cubic Y2O3, germanium atom occupying an yttrium lattice site, energetically preferred configuration in each charge state / DFT (r2SCAN) (remark: not checked against measurements) / lowest eigenvalue of the elastic dipole tensor in charge state -1, with the Fermi level at the VBM (positive for lattice expansion) 2.7 eV / intermediate principal component of the defect elastic dipole in charge state -1, Fermi energy at the valence-band maximum, positive for a defect that expands the host 5.3 eV / maximum principal elastic dipole, charge -1, EF − E_VBM = 0 (positive for expansion) 7.5 eV
cyclic CH(CH2CH3)CH2CH2CH2CH2 adsorbed on the Ir(211) surface / optB88-vdW//rev-vdW-DF2 (remark: the same calculation in rev-vdW-DF2 missed its lab check on binding energies) / adsorption free energy in the harmonic approximation at 200 °C and 10 Pa 0.11 eV / adsorption free energy in the harmonic approximation at 300 °C and 10 Pa 0.38 eV / adsorption free energy in the harmonic approximation at 400 °C and 10 Pa 0.64 eV
bilayer-stepped 4H-SiC(000-1), otherwise H-saturated, reaction SiH3* → SiH2* + H* (decomposition of an adsorbed fragment; the group's H moves to a surface Si atom that is two bonds from its site) at two neighbouring atoms of a step's edge (Si-SiH3 and bare Si), A = 2.62 nm² per surface cell / ωB97M-V//r²SCAN+rVV10 (remark: r2SCAN+rVV10 missed its lab check on barriers) / E_act 0.65 eV / backward reaction barrier 0.80 eV
H/Si(100)-(2×1) (1 H per dimer atom) + HCl (3.4 nm⁻²), recoil ejection of SiCl3 from the surface, surface-normal impulse toward the vacuum on all of SiCl3, linked to the slab by 1 Si–Si bond, its Si located 1.19 Å below the uppermost atom, 1.18 nm² cell at 0 K / DFT (r2SCAN) (remark: Bader's method divides the host's own bonds unreliably) / atoms-in-molecules (AIM) charge on the kicked Si before the impulse 1.88 e / mean Bader charge on the bonded Si neighbors before the kick 0.82 e
a free-standing (011) film of 8 cation layers cut from polar orthorhombic (Pca21) Hf0.5Zr0.5O2, polar axis c, Hf and Zr in alternate planes, with 1 H2O taken up on each face and 1 × (H⁺ taken off on the positive face and H⁺ added on the negative face) per 37 Å² cell / r²SCAN on r²SCAN+rVV10 geometries (remark: not checked against measurements) / surface energy γ (mean of both faces, relative to the crystal and free H2O at 0 K) 0.8 J/m2 / relative energy ΔE taking the bulk m-phase (P21/c) and isolated H2O at 0 K as zero 298.2 meV per cation / bulk energy of the parent phase with respect to monoclinic P21/c bulk 54.6 meV per cation
the gas-phase oxidative addition CoCl2 + H2 → CoH2Cl2 / r²SCAN-D4//ωB97X-D3(BJ) (remark: the same calculation in ωB97M-V missed its lab check on transition metals' reaction enthalpies; a species has a lower, rearranged form; a species is a high-lying doublet, not what would really form) / ΔH_rxn at 298 K 117.3 kJ/mol
gaseous GaH3(NMe3), name: trihydrido(trimethylamine)gallium / ωB97X-D3(BJ) / charge on the Ga atom from Hirshfeld population analysis (HPA) 0.19 e / stockholder (Hirshfeld) charge on each H atom attached solely to the central Ga -0.16 e / Hirshfeld charge on the trimethylamine ligand 0.30 e
Ru segregated to the coincidence interface between Mo(001) and TiN(001), solute coverage 1 atom per 0.79 nm², 8:9 coincidence cell, 45° rotation, TiN strained -0.7% and -0.7% / DFT (r2SCAN) (remark: not checked against measurements; an idealized interface, with no sites tried inside the TiN) / fracture-surface segregation energy of a solute in Mo, from a bulk substitutional site to the Mo fracture surface, negative if bound -1.05 eV
the gas-phase reaction Mo(iPrCp)2H2 → Mo(iPrCp)H2 + iPrCp / PBE0-D3(BJ) / min. d(Mo-C) to the dissociating ligand, reactant structure 2.226 Å / longest Mo-C bond length to the leaving ligand in the reactant 2.342 Å / total Mayer-Wiberg bond order to the leaving ligand 1.71 / q_Bader(LG), reactant (LG = leaving group) -0.38 e / electronic dissociation energy to frozen fragments 597 kJ/mol
the aqueous cleavage of the Si-F bond of Si(SiH3)3-F (a cluster model of silicon after a halogen's etch) by OH⁻, 2 further explicit waters, etchant at 1 mol/L, associative path / ωB97M-V/C-PCM//B3LYP-D4 (remark: this method missed its lab check; the change with temperature is unreliable; rough, as its top isn't a saddle) / log10 of the per-bond transition state theory rate in s⁻¹ at 80 °C in 1 M etchant 5.7
Mo adatom (single) on Mo(110), top layer Mo_3Pd in composition / transition-state theory on RPBE with r²SCAN+rVV10's prefactor (remark: not checked against measurements; the added element's arrangement is assumed; the prefactor is assumed, and may be tenfold off) / per-path rate constant for adatom exchange with a surface atom at 25 °C 0.0016 s⁻¹ / per-path rate constant for adatom exchange with a surface atom at 100 °C 1.9 s⁻¹ / per-path rate constant for adatom exchange with a surface atom at 250 °C 6200 s⁻¹ / per-path rate constant for adatom exchange with a surface atom at 400 °C 550000 s⁻¹
reaction Ru(Me-amd)2(CO)2* + O* → Ru(Me-amd)(CO)2* + CH3NC(CH3)(O)NCH3* on Ru(10-15), Me-amd: N,N'-dimethylacetamidinate / RPBE//rev-vdW-DF2 (remark: a much lower path may exist; only an estimate, as no saddle converged; further bonds break past the saddle) / activation barrier from reactants adsorbed at infinite separation 2.64 eV